formula & space group & case & theory & remark & result \\
\hline
F adatom on Co(0001) & - & - & RPBE & not checked against measurements & E$_{ads}$ (vs. isolated atom, negative = bound) -3.950 eV \\
InGaZnO4 & P2/m & S on O's site, Ga and Zn ordered in rows, charge +3, spin 1/2, on the O site with 3 In and 1 Zn at a mean 2.12 Å, about C1 symmetry, nucleus: In with 6 O at 2.14 to 2.23 Å, 4.22 Å from the atom with the most spin & PBEsol on HSE06 geometries & this charge is never the stable one; the isotropic part lacks core polarization & isotropic hyperfine coupling constant a$_{iso}$ for ¹¹⁵In 49.8 MHz; b(¹¹⁵In) (A∥ = a + 2b) 7.86 MHz \\
alpha-alumina & - & C atom occupying an O lattice site (C$_\text{O}$), charge +1, spin 1/2, about C1 symmetry, nucleus: Al with 6 O at 1.83 to 1.97 Å, 2.92 Å from the atom with the most spin & PBEsol on HSE06 geometries & this charge is never the stable one & aluminum-27 nuclear quadrupole coupling eQV_zz/h 4.79 MHz; spin-up minus spin-down electron count in the atom's Voronoi cell 0.007 electrons \\
a-HfO$_2$ with an OH site density of 6.7 sites/nm² & - & (cyclopentadienyl)tris(dimethylamido)hafnium adsorbed on a full inhibitor layer of butylphosphonic acid (bound by BuPO3H2 + OH* → PC4H10O3* + H2O; 3.3 per nm²), less one molecule per cell,, 1.19 nm² of surface per supercell & transition-state theory on r²SCAN+rVV10 & not checked against measurements; one patch of a glass that a learned potential made; with estimated vibrations & activation energy of non-dissociative desorption at 250 °C (Arrhenius) 1.10 eV; log10 of the prefactor of molecular desorption in s⁻¹ at 250 °C 19.1; log10 of the rate constant for non-dissociative desorption in s⁻¹ at 150 °C 6.0; log10 of the rate constant for non-dissociative desorption in s⁻¹ at 250 °C 8.5; log10 of the rate constant for non-dissociative desorption in s⁻¹ at 350 °C 10.2 \\
a-SiO$_2$ with an OH site density of 4.1 sites/nm² & - & reaction O-H* + WCl5 → O-WCl4* + HCl at a full inhibitor layer of (dimethylamino)trimethylsilane (bound by SiMe3(NMe2) + H* → SiC3H9* + C2H7N; 2.8 per nm²), less one molecule per cell,, A = 1.45 nm², P = 10 Pa & transition-state theory on optB88-vdW//r²SCAN+rVV10 & not checked against measurements; from a constrained structure, not a true saddle; one patch of a glass that a learned potential made; the slab has a lower form; with estimated vibrations & Arrhenius parameter E$_a$ for the rate constant from the adsorbed state at 400 °C 0.76 eV; log10 of the rate constant from the adsorbed state in s⁻¹ at 400 °C 7.6; decadic logarithm of the reverse reaction rate constant, k in s⁻¹, at 400 °C 10.1; log10 of the reactive sticking coefficient at 400 °C -3.2 \\
isolated He⁰–Cs⁰ atom pair & - & lowest electronic state identified & scalar-relativistic r²SCAN & - & E$_{HOMO}$ at R = 1.4 Å -2.37 eV; E$_{HOMO}$ at R = 1.5 Å -2.31 eV; E$_{HOMO}$ at R = 1.6 Å -2.27 eV; E$_{HOMO}$ at R = 1.8 Å -2.21 eV; E$_{HOMO}$ at R = 2 Å -2.19 eV; E$_{HOMO}$ at R = 2.2 Å -2.18 eV \\
an isolated pair of neutral Ca and Re atoms & - & lowest electronic state found & scalar-relativistic r²SCAN & - & E$_{HOMO}$ at R = 0.7 Å -4.34 eV; E$_{HOMO}$ at R = 0.8 Å -5.27 eV; E$_{HOMO}$ at R = 0.9 Å -5.60 eV; E$_{HOMO}$ at R = 1 Å -4.92 eV; E$_{HOMO}$ at R = 1.1 Å -4.60 eV; E$_{HOMO}$ at R = 1.2 Å -4.43 eV \\
gaseous ZnEt(CF3) & - & name: ethyl(trifluoromethyl)zinc & binary-encounter-Bethe (BEB) theory on Hartree-Fock orbitals with an ωB97M-V threshold & not checked against measurements & total electron-impact ionization cross section at 70 eV 11.6 Å²; total electron-impact ionization cross section at 100 eV 12.0 Å²; total electron-impact ionization cross section at 200 eV 10.6 Å²; total electron-impact ionization cross section at 500 eV 6.95 Å²; total electron-impact ionization cross section at 1000 eV 4.45 Å² \\
gas-phase ion-pair formation e⁻ + SnMe(NH2) → Sn(NH2)⁺ + CH3⁻ + e⁻ & - & - & ωB97M-V//ωB97X-D3(BJ) & not checked against measurements & thermodynamic threshold energy at 0 K 9.00 eV \\
the gas-phase reaction HfCp2Cl2 + H2O → HfCp2Cl(OH) + HCl & - & - & PBE0-D3(BJ) & not checked against measurements; the saddle lies below the separated products; the barrier from the reactants' complex may be much higher & enthalpy of activation, ΔH‡, at T = 298 K for a single step, with separated reactants as the zero of enthalpy 24.1 kJ/mol; entropy of the transition state relative to the separated reactants at 298 K and 1 bar, single step -158 J/(mol K) \\
(010) surface of YF$_3$ & - & reaction Y(HCOO)* + 2 F* → Y vacancy + YF2(HCOO)(g) at a top Y atom (originally bonded to 8 F), periodic surface cell, 1.66 nm² in area & rev-vdW-DF2//r²SCAN+rVV10 & not checked against measurements & energy to desorb the etch product 5.28 eV \\
an isolated pair of neutral Cs and Tl atoms & - & lowest electronic state found & scalar-relativistic r²SCAN & - & E$_{HOMO}$ at R = 1.5 Å -3.30 eV; E$_{HOMO}$ at R = 1.6 Å -3.24 eV; E$_{HOMO}$ at R = 1.8 Å -3.09 eV; E$_{HOMO}$ at R = 2 Å -2.93 eV; E$_{HOMO}$ at R = 2.2 Å -2.78 eV; E$_{HOMO}$ at R = 2.4 Å -2.66 eV \\